When a substitutional rhenium impurity at the titanium site in cubic titanium carbide (Re doping level: 3.7%) is calculated with r²SCAN+SOC, the density of states within about 0.4 eV of the Fermi level is 0.192 states/eV per atom.
When a substitutional lead impurity at the aluminum site (4-fold site) in Al4 C6 Hf2 Nb1 in R-3m (1 out of 16) is calculated with GGA-PBEsol, the density of states within about 0.4 eV of the Fermi level is 0.155 states/eV per atom.
We ran r²SCAN on W substituting for Y in YB6 in Pm-3m (1 in 4) and found that its density of states within about 0.4 eV of the Fermi level is 0.173 states/eV per atom.
We ran HSE12 on a substitutional magnesium impurity at the hafnium site in 1T-hafnium ditelluride in P-3m1 (1 out of 9) and found that its density of states within about 0.4 eV of the Fermi level is 0.237 states/eV per atom.
When a substitutional lead impurity at the silver site (next to 8 Ag, 3 Mg and 1 Y) in Ag6 Mg1 Y1 in C2/m (Pb doping level: 8.33%) is calculated with r²SCAN+SOC, the density of states within about 0.4 eV of the Fermi level is 0.323 states/eV per atom.
We ran HSE on neutral antisite aluminum on the niobium sublattice in Heusler NbCo2Al in Fm-3m (32-atom supercell) and found that its density of states within about 0.4 eV of the Fermi level is 0.290 states/eV per atom, its spin polarisation near the Fermi level is 23.79 %, its net spin moment of the cell is 14.01 μB and its largest spin moment on one atom is 1.378 μB.
We ran HSE on Sb substituting for Bi in Sr2Ti2Bi2OF2 in Fmmm (1 in 8) (remark: doubtful: the cells may differ in a second way, such as a distortion that only some of them made, so their differences needn't come from the stated change) and found that its density of states within about 0.4 eV of the Fermi level is 0.075 states/eV per atom.
We ran HSE12 on N3 Nb1 Ti1 Zr1 in C2/c and found that its density of states within about 0.4 eV of the Fermi level is 0.298 states/eV per atom.
We ran SOGGA on Co1 Ni3 Pt4 Se16 in P1 and found that its density of states within about 0.4 eV of the Fermi level is 0.381 states/eV per atom.
We ran HISS on a substitutional cadmium impurity at the antimony site in La1 Sb1 Sn2 in P4/mmm (1 out of 8) and found that its density of states within about 0.4 eV of the Fermi level is 0.467 states/eV per atom.
When Ti substituting for Ta in TaFeSi in Pnma (1 in 8) is calculated with GGA-PBEsol, the density of states within about 0.4 eV of the Fermi level is 0.731 states/eV per atom.
We ran LDA on neutral antisite copper on the tin sublattice (site 1 of 2) in Ag2 Cu3 Ni1 Sn2 in Pmm2 (32-atom supercell) and found that its density of states within about 0.4 eV of the Fermi level is 0.389 states/eV per atom.
When a substitutional tantalum impurity at the tungsten site in Nb1 Te4 W1 in P-3m1 (1 out of 6) is calculated with r²SCAN-L, the density of states within about 0.4 eV of the Fermi level is 0.575 states/eV per atom.
When C1 La1 Sc1 in Pmmn is calculated with MS-PBEl, the density of states within about 0.4 eV of the Fermi level is 0.852 states/eV per atom.
When a substitutional tin impurity at the phosphorus site in Ag2 Li2 P2 Sr1 in R-3m (1 out of 8) is calculated with r²SCAN, the density of states within about 0.4 eV of the Fermi level is 0.123 states/eV per atom.
We ran HSE on TiCu2 in Cmcm and found that its density of states within about 0.4 eV of the Fermi level is 0.291 states/eV per atom.
When I substituting for Se (next to 3 Sn) in TaSn3S4Se4 in P2/m (1 in 8) is calculated with rVV10, the density of states within about 0.4 eV of the Fermi level is 0.282 states/eV per atom.
We ran r²SCAN on a neutral tungsten monovacancy in Nb2 S5 Se1 W1 in Cm (36-atom supercell) and found that its density of states within about 0.4 eV of the Fermi level is 0.533 states/eV per atom.
When a neutral copper monovacancy (16-fold site) in Cu5 La1 in F-43m (24-atom supercell) is calculated with r²SCAN+SOC, the density of states within about 0.4 eV of the Fermi level is 0.459 states/eV per atom.
When a substitutional cadmium impurity at the bismuth site (5-fold site) in Ba2 Bi3 Pd4 Sr1 in C222 (1 out of 9) is calculated with r²SCAN, the density of states within about 0.4 eV of the Fermi level is 0.413 states/eV per atom.
We ran GGA-PBEsol on a substitutional arsenic impurity at the nickel site in β-NiMn (1 out of 16) and found that its density of states within about 0.4 eV of the Fermi level is 0.880 states/eV per atom, its spin polarisation near the Fermi level is -41.46 %, its net spin moment of the cell is 65.56 μB and its largest spin moment on one atom is 3.360 μB.
When a neutral Li vacancy (next to 4 Li and 4 Sb) in Li2PdSb in F-43m (32-atom cell) is calculated with r²SCAN+D3(BJ), the density of states within about 0.4 eV of the Fermi level is 0.314 states/eV per atom.
When La2PdCu3Zn4 in P-4m2 is calculated with GGA-PBEsol, the density of states within about 0.4 eV of the Fermi level is 0.662 states/eV per atom.
We ran GGA-PBEsol on Pd3 Ti1 in I4/mmm and found that its density of states within about 0.4 eV of the Fermi level is 0.645 states/eV per atom.
When a substitutional antimony impurity at the tin site (site 2 of 3) in Cu3 La2 Pd1 Sn4 in C222 (1 out of 12) is calculated with HSE, the density of states within about 0.4 eV of the Fermi level is 0.346 states/eV per atom.
We ran GGA-PBEsol on a substitutional scandium impurity at the titanium site in alpha-titanium(III) oxide (1 out of 16) and found that its density of states within about 0.4 eV of the Fermi level is 0.525 states/eV per atom.
When In1 Mg1 Rh2 in P4/mmm is calculated with r²SCAN, the density of states within about 0.4 eV of the Fermi level is 0.333 states/eV per atom.
When a neutral interstitial oxygen atom in Nb2 Se8 Ta1 W1 in Pmm2 (24-atom supercell) is calculated with N12 (remark: doubtful: the cells may differ in a second way, such as a distortion that only some of them made, so their differences needn't come from the stated change), the density of states within about 0.4 eV of the Fermi level is 0.458 states/eV per atom.
When a substitutional tungsten impurity at the vanadium site (site 1 of 2) in Mo4 Ta1 V3 in Pmmm (1 out of 12) is calculated with OFR2, the density of states within about 0.4 eV of the Fermi level is 0.793 states/eV per atom.
We ran rMS-RPBEl on Mn3Al2B2 in Cmmm and found that its density of states within about 0.4 eV of the Fermi level is 0.457 states/eV per atom, its spin polarisation near the Fermi level is -23.16 % and its largest spin moment on one atom is 1.747 μB.
We ran HSE on neutral antisite selenium on the tin sublattice (next to 2 S, 2 Se and 2 Te) in S1 Se1 Sn2 Te2 in C2/m (36-atom supercell) and found that its density of states within about 0.4 eV of the Fermi level is 0.149 states/eV per atom.
When In1 Nb1 Ta1 in I4mm is calculated with HSEsol, the density of states within about 0.4 eV of the Fermi level is 0.581 states/eV per atom.